{"compound": "a-TiO₂ (4.1 OH/nm²)", "system": "bis(dimethylamino)dimethylsilane adsorbed, A = 1.46 nm² per cell", "method": "transition-state theory on HSE06-D3(BJ)//r2SCAN+rVV10", "remark": "not checked against measurements; one patch of a glass that a learned potential made", "Ea(molecular desorption, 250 °C) in the Arrhenius rate law [eV]": 1.16, "decadic logarithm of the molecular desorption rate constant in s⁻¹ at 150 °C": 6.9, "decadic logarithm of the molecular desorption rate constant in s⁻¹ at 250 °C": 9.5, "decadic logarithm of the molecular desorption rate constant in s⁻¹ at 350 °C": 11.3, "decadic logarithm of the molecular desorption rate constant in s⁻¹ at 450 °C": 12.6}
{"compound": "amorphous SiO2 with 4.1 OH per nm²", "system": "bis(2,4-dimethylpentadienyl)ruthenium adsorbed on a full inhibitor layer of bis(dimethylamino)dimethylsilane (bound by SiMe2(NMe2)2 + H* → SiC4H12N* + C2H7N; 2.1 per nm²), less one molecule per cell,, 1.45 nm² cell", "method": "transition-state theory on optB88-vdW//r2SCAN+rVV10", "remark": "not checked against measurements; one patch of a glass that a learned potential made; the reference layer relaxed to a lower form; the slab has a lower form; with estimated vibrations", "Ea(molecular desorption, 250 °C) in the Arrhenius rate law [eV]": 0.97, "decadic logarithm of the molecular desorption rate constant in s⁻¹ at 150 °C": 7.4, "decadic logarithm of the molecular desorption rate constant in s⁻¹ at 250 °C": 9.6, "decadic logarithm of the molecular desorption rate constant in s⁻¹ at 350 °C": 11.1}
{"compound": "model native oxide of Mo: a-MoO₃, 4.1 OH nm⁻²", "system": "pyridine adsorbed, A = 1.46 nm² per cell", "method": "transition-state theory on rev-vdW-DF2//r2SCAN+rVV10", "remark": "not checked against measurements; one patch of a glass that a learned potential made", "Ea(molecular desorption, 250 °C) in the Arrhenius rate law [eV]": 0.73, "decadic logarithm of the molecular desorption rate constant in s⁻¹ at 150 °C": 8.7, "decadic logarithm of the molecular desorption rate constant in s⁻¹ at 250 °C": 10.4, "decadic logarithm of the molecular desorption rate constant in s⁻¹ at 350 °C": 11.5, "decadic logarithm of the molecular desorption rate constant in s⁻¹ at 450 °C": 12.3}
{"compound": "bare Mo(110) surface", "system": "tetrakis(dimethylamido)hafnium adsorbed on a full inhibitor layer of 3-hexyne (bound by hexyne → C6H9* + ½ H2; 3.3 per nm²), A = 1.54 nm² per cell", "method": "transition-state theory on r2SCAN+rVV10", "remark": "not checked against measurements; with estimated vibrations", "Ea(molecular desorption, 250 °C) in the Arrhenius rate law [eV]": 0.65, "log10 of the pre-exponential factor for molecular desorption in s⁻¹ at 250 °C": 19.1, "decadic logarithm of the molecular desorption rate constant in s⁻¹ at 150 °C": 11.3, "decadic logarithm of the molecular desorption rate constant in s⁻¹ at 250 °C": 12.8}
{"compound": "a-Al₂O₃ (7.2 OH/nm²)", "system": "MoO2Cl2 adsorbed on a full inhibitor layer of trichloro(propyl)silane (bound by Si(nPr)Cl3 + H* → SiC3H7Cl2* + HCl; 2.7 per nm²), A = 1.11 nm² per cell", "method": "transition-state theory on ωB97M-V//r2SCAN+rVV10", "remark": "not checked against measurements; one patch of a glass that a learned potential made; the slab has a lower form; with estimated vibrations", "Ea(molecular desorption, 400 °C) in the Arrhenius rate law [eV]": 0.61, "decadic logarithm of the molecular desorption rate constant in s⁻¹ at 250 °C": 10.5, "decadic logarithm of the molecular desorption rate constant in s⁻¹ at 400 °C": 11.8, "decadic logarithm of the molecular desorption rate constant in s⁻¹ at 550 °C": 12.7}
{"compound": "bare W(110) surface", "system": "SiH2I2 adsorbed on a full inhibitor layer of butanethiol (bound by BuSH → C4H9* + S* + ½ H2; 2.7 per nm²), less one molecule per cell,, A = 1.48 nm² per cell", "method": "transition-state theory on r2SCAN+rVV10", "remark": "not checked against measurements; with estimated vibrations", "Ea(molecular desorption, 400 °C) in the Arrhenius rate law [eV]": 3.08, "log10 of the pre-exponential factor for molecular desorption in s⁻¹ at 400 °C": 17.3, "decadic logarithm of the molecular desorption rate constant in s⁻¹ at 250 °C": -12.4, "decadic logarithm of the molecular desorption rate constant in s⁻¹ at 400 °C": -5.8, "decadic logarithm of the molecular desorption rate constant in s⁻¹ at 550 °C": -1.6}
{"compound": "amorphous Si₃N₄ with surface densities of 4.3 NH₂ and 4.3 NH per nm²", "system": "benzotriazole adsorbed, A = 1.16 nm² per cell", "method": "transition-state theory on optB88-vdW//r2SCAN+rVV10", "remark": "not checked against measurements; one patch of a glass that a learned potential made; the slab has a lower form", "Ea(molecular desorption, 250 °C) in the Arrhenius rate law [eV]": 1.09, "decadic logarithm of the molecular desorption rate constant in s⁻¹ at 150 °C": 4.1, "decadic logarithm of the molecular desorption rate constant in s⁻¹ at 250 °C": 6.7, "decadic logarithm of the molecular desorption rate constant in s⁻¹ at 350 °C": 8.3, "decadic logarithm of the molecular desorption rate constant in s⁻¹ at 450 °C": 9.5}
{"compound": "a-HfO₂ (6.7 OH/nm²)", "system": "tetrakis(tert-butoxo)hafnium adsorbed on a full inhibitor layer of butanethiol (bound by BuSH + OH* → C4H9S* + H2O; 3.3 per nm²), less one molecule per cell,, A = 1.19 nm² per cell", "method": "transition-state theory on r2SCAN+rVV10", "remark": "not checked against measurements; crowded by its periodic images; one patch of a glass that a learned potential made; with estimated vibrations", "Ea(molecular desorption, 250 °C) in the Arrhenius rate law [eV]": 0.91, "log10 of the pre-exponential factor for molecular desorption in s⁻¹ at 250 °C": 20.8, "decadic logarithm of the molecular desorption rate constant in s⁻¹ at 150 °C": 10.0, "decadic logarithm of the molecular desorption rate constant in s⁻¹ at 250 °C": 12.1}
{"compound": "bare TiN(100)", "system": "bis(ethylbenzene)molybdenum adsorbed, 1.16 nm² cell", "method": "transition-state theory on r2SCAN+rVV10", "remark": "not checked against measurements; a structure isn't fully relaxed", "Ea(molecular desorption, 250 °C) in the Arrhenius rate law [eV]": 1.18, "log10 of the pre-exponential factor for molecular desorption in s⁻¹ at 250 °C": 18.0, "decadic logarithm of the molecular desorption rate constant in s⁻¹ at 150 °C": 3.9, "decadic logarithm of the molecular desorption rate constant in s⁻¹ at 250 °C": 6.6, "decadic logarithm of the molecular desorption rate constant in s⁻¹ at 350 °C": 8.4, "decadic logarithm of the molecular desorption rate constant in s⁻¹ at 450 °C": 9.7}
{"compound": "hydroxylated monoclinic ZrO2(-111), with 4.5 bridging OH per nm²", "system": "bis(ethylcyclopentadienyl)ruthenium adsorbed on a full inhibitor layer of butanethiol (bound by BuSH + OH* → C4H9S* + H2O; 3.0 per nm²), less one molecule per cell,, 1.33 nm² cell", "method": "transition-state theory on rev-vdW-DF2//r2SCAN+rVV10", "remark": "not checked against measurements; with estimated vibrations", "Ea(molecular desorption, 250 °C) in the Arrhenius rate law [eV]": 0.85, "decadic logarithm of the molecular desorption rate constant in s⁻¹ at 150 °C": 8.1, "decadic logarithm of the molecular desorption rate constant in s⁻¹ at 250 °C": 10.0, "decadic logarithm of the molecular desorption rate constant in s⁻¹ at 350 °C": 11.3}
{"compound": "bare Cu(111)", "system": "trimethylaluminium adsorbed, 0.88 nm² cell", "method": "transition-state theory on r2SCAN+rVV10", "Ea(molecular desorption, 250 °C) in the Arrhenius rate law [eV]": 1.02, "log10 of the pre-exponential factor for molecular desorption in s⁻¹ at 250 °C": 17.0, "decadic logarithm of the molecular desorption rate constant in s⁻¹ at 150 °C": 4.9, "decadic logarithm of the molecular desorption rate constant in s⁻¹ at 250 °C": 7.2, "decadic logarithm of the molecular desorption rate constant in s⁻¹ at 350 °C": 8.8, "decadic logarithm of the molecular desorption rate constant in s⁻¹ at 450 °C": 9.9}
{"compound": "bare Co(0001) surface", "system": "tricarbonyl(trimethylenemethane)ruthenium adsorbed on a full inhibitor layer of (dimethylamino)trimethylsilane (bound by SiMe3(NMe2) → SiC5H14N* + ½ H2; 2.0 per nm²), A = 1.47 nm² per cell", "method": "transition-state theory on r2SCAN+rVV10", "remark": "not checked against measurements; it binds more strongly between the inhibitors; rates may be too high at low temperature; with estimated vibrations", "Ea(molecular desorption, 250 °C) in the Arrhenius rate law [eV]": 0.57, "log10 of the pre-exponential factor for molecular desorption in s⁻¹ at 250 °C": 17.6, "decadic logarithm of the molecular desorption rate constant in s⁻¹ at 150 °C": 10.7, "decadic logarithm of the molecular desorption rate constant in s⁻¹ at 250 °C": 12.0, "decadic logarithm of the molecular desorption rate constant in s⁻¹ at 350 °C": 12.9}